CuMnO3 in P-1 | r2SCAN+U | mean electron effective mass 1.10 m_e
Sc3Ni4Si4 in Immm | r²SCAN | interband ε2 (0.5 eV) 26 | interband ε2 (0.75 eV) 19 | interband ε2 (1 eV) 20 | interband ε2 (1.25 eV) 26 | interband ε2 (1.5 eV) 24 | interband ε2 (2 eV) 19
MgAg4 in I4/m | r²SCAN | formation energy -0.10 eV/atom
Zr2Ru5SnSi2 in P4/mbm | r²SCAN | mean Bader basin volume (Zr) 13.4 Å³ | mean Bader basin volume (Ru) 18.6 Å³ | mean Bader basin volume (Sn) 16.5 Å³ | mean Bader basin volume (Si) 9.8 Å³
ordered LaGe0.5Si0.5 in Amm2 | r²SCAN | interband ε2 (3 eV) 15 | interband ε2 (5 eV) 8.8
YMnNiGe2 in I-4m2 | r²SCAN | volume 16.9 Å³/atom
Ti5AuZn6 in Immm | r²SCAN | electrons per atom (filled shells, Ti 3d) 3.2 | band centre from the Fermi level (filled shells, Ti 3d) -1.44 eV | electrons per atom (filled shells, Au 5d) 9.7 | band centre from the Fermi level (filled shells, Au 5d) -5.19 eV | electrons per atom (filled shells, Zn 3d) 9.9 | band centre from the Fermi level (filled shells, Zn 3d) -7.38 eV
Tl2Hg2PaI6 in C2/m | r2SCAN+rVV10 | mean Bader charge (Tl) 0.62 e | mean Bader charge (Hg) -0.02 e | mean Bader charge (Pa) 2.07 e | mean Bader charge (I) -0.54 e
MgMnO3 in Pnma | r2SCAN+U | Neel temperature 57 K | mean field temperature 75 K | Curie Weiss temperature 20 K | magnon bandwidth 19 meV | fastest magnon speed 4.3 km/s | slowest magnon speed 2.4 km/s; vs lab value: MgMnO3 (high-pressure phase): Curie-Weiss temperature -36 K
Y5SiS4 in I4/m | r²SCAN (remark: metallic, and in good metals electrons carry most of the heat) | electronic thermal conductivity by Wiedemann Franz at 300 K 37 W/(m K) | bulk over shear modulus 1.58 | longitudinal sound speed 6.05 km/s | transverse sound speed 3.54 km/s | mean sound speed 3.93 km/s | Debye temperature 417 K | minimum lattice thermal conductivity 0.93 W/(m K)
YRh6Si4 in P-6m2 | r²SCAN | mean interband ε2 from 800 to 2500 nm 30
Mn2Ni3Ga in P-3m1 | r²SCAN | magnetisation 1.54 T | spin polarisation at Fermi level -60 %
V4Cr3Pt in P4/mmm | r²SCAN | magnetisation 0.021 T | spin polarisation at Fermi level 79 %
CaLa2MoO6 in P21/c | r2SCAN+U | mean spins with what they induce (Mo) 2 μB
Li(N2H4)(BH4) in Cc | HSE | calculated least direct gap 7.64 eV | calculated band gap with spin-orbit coupling 7.62 eV
Y2Si3 in Cmcm | r²SCAN | bulk modulus 94 GPa
CrSbSe2 in R-3m | r²SCAN | mean Bader basin volume (Cr) 10.3 Å³ | mean Bader basin volume (Sb) 32.3 Å³ | mean Bader basin volume (Se) 26.6 Å³
Sr2Au3Zn4Al in P-4m2 | r²SCAN | interband ε2 (0.5 eV) 66 | interband ε2 (0.75 eV) 45 | interband ε2 (1 eV) 34 | interband ε2 (1.25 eV) 28 | interband ε2 (1.5 eV) 23 | interband ε2 (2 eV) 16
Ca5Pt2Sn in I4/mcm | r²SCAN | shear modulus 20.6 GPa | Young's modulus 53.4 GPa | Poisson ratio 0.29 | density 5.33 g/cm³ | hydrostatic bulk modulus 42.6 GPa | universal anisotropy index 0.34
K4TcO4 in C2/m | r²SCAN | formation energy -1.54 eV/atom
Nb2V3Ni in R-3m | r²SCAN | nearest neighbours (V–V) 2.45 Å | nearest neighbours (V–Ni) 2.52 Å | nearest neighbours (Nb–Ni) 2.87 Å
LaAgIn3 in C2/m | r²SCAN | plasma frequency 3.66 eV | rms Fermi velocity 5.72 ×10⁵ m/s | resistivity times mean free path 22.8 ×10⁻¹⁶ Ω m² | lowest plasma frequency 3.02 eV | highest plasma frequency 4.06 eV | resistivity times mean free path along best axis 20.0 ×10⁻¹⁶ Ω m²
TiP4 in C2/c | r²SCAN | bulk modulus 94 GPa
SrPbMnBr6 in P-31c | r2SCAN+U+rVV10 | electron mass (in the ab plane) 0.81 m_e | electron mass (along c) 0.59 m_e
NbPtAu in Cmcm | r²SCAN | nearest neighbours (Nb–Pt) 2.77 Å | nearest neighbours (Au–Au) 2.81 Å
KBa3NpS6 in R-3c | r2SCAN+rVV10 | electrons per atom (filled shells, K 3p) 6.0 | band centre from the valence band top (filled shells, K 3p) -13.04 eV | electrons per atom (filled shells, Ba 5p) 6.0 | band centre from the valence band top (filled shells, Ba 5p) -12.29 eV | electrons per atom (filled shells, Np 6d) 2.7 | electrons per atom (filled shells, Np 5f) 3.9
CsK2UF8 in I4/mmm | r2SCAN+U | energy above hull 10 meV/atom | density 4.47 g/cm³
Pb2As3O6Cl in Pnma | r2SCAN+rVV10 shifted to the HSE06 gap | refractive index at long wavelengths 2.07 | electronic permittivity 4.30 | refractive index at 589 nm 2.13 | birefringence at long wavelengths 0.028 | birefringence at 589 nm 0.028 | Abbe number 26
Ca3SnBr8 in R-3m | r2SCAN+rVV10 shifted to the HSE06 gap | refractive index at long wavelengths 1.93 | electronic permittivity 3.73 | refractive index at 589 nm 2.00 | birefringence at long wavelengths 0.042 | birefringence at 589 nm 0.047 | Abbe number 18
Fr2Na3I5 in C2/m | r2SCAN+rVV10 | formation energy -1.54 eV/atom
Ba5RhAu2 in Pbam | r²SCAN | formation energy -0.51 eV/atom
SnOF2 in P21 | r²SCAN | bulk over shear modulus 1.91 | longitudinal sound speed 5.05 km/s | transverse sound speed 2.81 km/s | mean sound speed 3.12 km/s | Debye temperature 400 K | minimum lattice thermal conductivity 1.1 W/(m K)